DFT results

PBE0@PBE gives rock salt NaF (ε_[110] = -2%, uniaxial) a calculated smallest direct gap of 9.292 eV. Experimentally, unstrained NaF (Fm-3m) has a band gap of 12.0 eV (298 K, approximate value).

GGA-PBE gives tetragonal ordered AlAs$_{0.5}$Sb$_{0.5}$ (No. 115) (-1% biaxial strain parallel to (001)) a volume of 27 Å³/atom.

CHGNet 0.3.0 (machine-learned potential) gives rock salt ZrC (shear strain of +2.25% between the [110] and [001] directions) an energy relative to the unstrained cell of 2.049 meV/atom and a shear stress of 1.899 GPa.

GW (G₀W₀@PBE) gives rock salt RbF (No. 225) a calculated smallest direct gap of 9.111 eV. When RbF (Fm-3m) is measured, the band gap is 10.4 eV.